Calculated properties

PBEsol gives CuCo (P4/nmm, tetragonal) a heat of formation of 0.11 eV atom⁻¹.
r²SCAN predicts that the Ni8P (100) surface (I4/mmm, tetragonal) (film thickness 10.9 Å) has a near-Fermi-level density of states (DOS, window half-width ≈ 0.2 eV) of 0.940 states/eV per atom, a spin polarization near E_F of -60.77 % and a maximum spin magnetic moment on a single atom of 0.999 Bohr magnetons.
optPBE-vdW predicts that the Al6Cu2AgNi (010) surface (Cm, monoclinic) (film thickness 4.1 Å) has a work function φ of 4.64 eV.
r2SCAN+SOC predicts that a neutral La vacancy (next to 3 As, 1 S and 2 Te) in La4As2TeS (Imma) (32-atom cell, from the pure elements) (remark: doubtful: it includes the strain energy of another functional's geometry) has an E_f of 3.18 eV.
DD-RSH-CAM gives Hf substituting for Lu in Lu3Al5O12 (Ia-3d) (1 in 12) a calculated maximum bandgap in the neighbourhood of the Fermi energy of 5.801 eV, a calculated electronic gap between occupied and empty levels of 2.570 eV, a total spin magnetic moment of the cell of 1 Bohr magnetons and a maximum spin magnetic moment on a single atom of 0.424 Bohr magnetons. Measurements on undoped Lu3Al5O12 (garnet, Ia-3d) find a band gap of 7.0 eV.
HISS gives the (100) surface of CaMnOS (Cmc21) (3.7 Å film) (remark: not the ground state) a net magnetic moment μ of 1.25 Bohr magnetons per atom.
r²SCAN gives CrB-type TaB (remark: doubtful) an average v_F of 6.347 10⁵ m/s.
HISS gives a slab cut parallel to the (100) plane of PtCo2Rh (thickness ≈ 7 Å) a calculated band gap E_g of 0.00 eV.